{"formula": "trigonal Ti8P9", "sg": "P-3m1, #164", "case": "(0001) surface, slab: large", "xc": "BEEF-vdW, on RPBE's structures", "adsorption energy of O by BEEF-vdW [eV]": 0.58, "adsorption energy of CH3 by BEEF-vdW [eV]": 0.10, "adsorption energy of O less that of CH3 by BEEF-vdW [eV]": 0.48}
{"formula": "orthorhombic MgInPTe", "sg": "Pmn21, #31", "case": "(100) surface", "xc": "r2SCAN+rVV10", "surface energy [J/m²]": 0.54}